Simulation summary

When Fe6SnAs (P-6m2) (-3% biaxial strain in the (0001) plane) is calculated with DFT (PBE), the lattice parameter a is 5.186 Å, the c is 4.386 Å, the density is 8.595 g/cc, the nearest-neighbor distance averaged over all atoms is 2.501 Å, the distance from iron to the closest atom in its first coordination shell is 2.434 Å and the maximum first-shell Fe–neighbour separation r_max is 2.752 Å.